DFT results

Within r2SCAN meta-GGA, SrCu<sub>5</sub>Al<sub>7</sub> (Imm2) is found to have a Re ε<sub>r</sub> at 633 nm wavelength of -4.1 and an imaginary relative permittivity (2nk) at 633 nm of 32.
Within r2SCAN meta-GGA, SrCaZnIn (F-43m) is found to have a Re ε<sub>r</sub> at 633 nm wavelength of -4.3 and an imaginary relative permittivity (2nk) at 633 nm of 12.
HfTa<sub>5</sub> (Cmmm) was studied in r2SCAN meta-GGA, where its Re ε<sub>r</sub> at 633 nm wavelength equals -6.8 and its imaginary relative permittivity (2nk) at 633 nm equals 7.1.
Within r2SCAN meta-GGA, NiCu<sub>2</sub>Zn<sub>6</sub> (P-3m1) is found to have a Re ε<sub>r</sub> at 633 nm wavelength of -4.2 and an imaginary relative permittivity (2nk) at 633 nm of 17.
La6AgAl5 (Cmmm) was studied in r2SCAN meta-GGA, where its Re ε<sub>r</sub> at 633 nm wavelength equals -1.9 and its imaginary relative permittivity (2nk) at 633 nm equals 23.
Y<sub>2</sub>Cu<sub>3</sub>Al (Fmmm) was studied in r2SCAN meta-GGA, where its Re ε<sub>r</sub> at 633 nm wavelength equals -12 and its imaginary relative permittivity (2nk) at 633 nm equals 7.9.
Sr2CaCu4O8 (Cmmm) was studied in r2SCAN meta-GGA, where its Re ε<sub>r</sub> at 633 nm wavelength equals 0.27 and its imaginary relative permittivity (2nk) at 633 nm equals 5.1.
Ru<sub>5</sub>CuSi<sub>4</sub> (P4/mmm) was studied in r2SCAN meta-GGA, where its Re ε<sub>r</sub> at 633 nm wavelength equals -0.91 and its imaginary relative permittivity (2nk) at 633 nm equals 13.